DFT results

At the isotropic Eliashberg theory in PBEsol level, CaOs2Si2 (I4/mmm) shows an isotropic Eliashberg T_c of 0.0 K. According to isotropic Eliashberg theory in r2SCAN, Zr2Ga (I4/mcm) has an isotropic Eliashberg T_c of 2.1 K. Experimentally, Zr2Ga (I4/mcm) has a superconducting temperature of 0.38 K (C16). At the isotropic Eliashberg theory in PBEsol level, Ti2Nb2CuGe (F222) shows an isotropic Eliashberg T_c of 2.3 K. According to isotropic Eliashberg theory in PBEsol, PdPtAl2 (Fm-3m) has an isotropic Eliashberg T_c of 2.3 K. According to isotropic Eliashberg theory in r2SCAN, Rh2GeAs (Pmn21) has an isotropic Eliashberg T_c of 0.0 K. According to isotropic Eliashberg theory in PBEsol, Ti2InC (P63/mmc) has an isotropic Eliashberg T_c of 0.0 K. In the lab, Ti2InC (P63/mmc) shows a superconducting temperature of 3.1 K. According to isotropic Eliashberg theory in PBEsol, rock salt scandium arsenide has an isotropic Eliashberg T_c of 0.0 K. At the isotropic Eliashberg theory in PBEsol level, Pt5SnGe (P4/mmm) shows an isotropic Eliashberg T_c of 0.0 K. According to isotropic Eliashberg theory in PBEsol, Ca2CuH6 (I4/mmm) has an isotropic Eliashberg T_c of 4.7 K. According to isotropic Eliashberg theory in PBEsol, ZrHg3 (Pm-3m) has an isotropic Eliashberg T_c of 0.9 K. In experiments on it, the superconducting temperature is 3.28 K. According to isotropic Eliashberg theory in PBEsol, Zr2Nb3Mo (R-3m) has an isotropic Eliashberg T_c of 7.3 K. According to isotropic Eliashberg theory in PBEsol, ScIrC (P213) has an isotropic Eliashberg T_c of 2.7 K.